Calculated properties

compound & system & functional & remark & mean ICOHP of the intact back bonds to Ir, O before the modification (surface Ir bonded to 1 Cl of the added atoms) [eV] & mean ICOHP of the intact back bonds to Ir, O after the modification (surface Ir bonded to 1 Cl of the added atoms) [eV] \\
\hline
Ir(111), with a quarter layer of O in fcc hollows (2×2), after adsorbing 11.8 Cl per nm² & 1.02 nm² cell & r2SCAN+rVV10 & a rebuilt layer, which a real surface needn't reach; from a provisional projection; r2SCAN+rVV10's magnetism here may be an artefact & -1.50 & -1.62 \\